DFT results

formula & symmetry & case & functional & remark & defect formation energy [eV] \\
\hline
ordered GaP$_{0.5}$Sb$_{0.5}$ & P-4m2 & neutral phosphorus-on-gallium antisite, 32 atoms per supercell, pure elements as reference & optB88-vdW & doubtful: it includes the strain energy of another functional's geometry & 1.7 \\
MoNiP & P-62m & neutral phosphorus vacancy (3-fold site), 27 atoms per supercell, pure elements as reference & GGA-PBEsol & - & 3.3 \\
InGaO$_3$ & R-3 & neutral oxygen interstitial, 40 atoms per supercell, pure elements as reference & MACE-MPA-0 (machine-learned potential) & - & 2.0 \\
Nb$_4$C$_2$PS & P-6m2 & neutral sulfur vacancy, +2.4% biaxial (0001) strain, 32-atom supercell, elemental reference states & PET-MAD-S 1.6 (machine-learned potential) & - & 3.1 \\
ordered In$_{0.5}$Ga$_{0.5}$AlO$_3$ & R3 & neutral aluminum vacancy (site 2 of 2), 40 atoms per supercell, pure elements as reference & MACE-MPA-0 (machine-learned potential) & - & 10.4 \\
Mn & Fm-3m & neutral Mn interstitial, 27-atom cell, from the pure elements & GGA-PBE & doubtful & 4.4 \\
chalcopyrite cadmium tin diarsenide & - & neutral arsenic-on-tin antisite, 32 atoms per supercell, pure elements as reference & rSCAN & doubtful: it includes the strain energy of another functional's geometry & 1.3 \\
ordered W$_{0.5}$Mo$_{0.5}$Se$_2$ & P-6m2 & neutral tungsten vacancy, 24 atoms per supercell, pure elements as reference & optB86b-vdW & doubtful: it includes the strain energy of another functional's geometry & 4.6 \\
ordered MoS$_{0.75}$SeTe$_{0.25}$ & Pm & neutral molybdenum vacancy (next to 3 S, 2 Se and 1 Te), 24 atoms per supercell, pure elements as reference & PBE+D3(BJ) & - & 4.7 \\
Ga$_4$Al$_3$Sb$_7$ & Cm & neutral antimony vacancy (site 2 of 7), 42 atoms per supercell, pure elements as reference & PET-MAD-S 1.6 (machine-learned potential) & - & 3.6 \\
WMoS2Se2 & P-6m2 & neutral Se interstitial, 24-atom cell, from the pure elements & PBE+D3(BJ) & - & 3.7 \\
titanium trisulphide & P2$_1$/m & neutral titanium vacancy, biaxially strained by -1% in the (001) plane, supercell of 32 atoms, titanium-rich & PET-MAD-S 1.6+D3(BJ) (machine-learned potential) & - & 7.0 \\
hexagonal indium(III) nitride & - & neutral interstitial lithium, supercell of 36 atoms, under nitrogen-rich conditions & PET-OMat-S (machine-learned potential) & - & -0.1 \\
LiB$_4$Ge & Pmmm & neutral lithium-on-germanium antisite, 24 atoms per supercell, pure elements as reference & LDA & doubtful: it includes the strain energy of another functional's geometry & -1.4 \\
YTiGe & P4/nmm & neutral yttrium interstitial, 24 atoms per supercell, pure elements as reference & GGA-PBE & doubtful: it includes the strain energy of another functional's geometry & 3.9 \\
CaF2-type platinum dialuminide & - & neutral platinum vacancy, supercell of 48 atoms, under aluminum-rich conditions & r²SCAN & - & 1.0 \\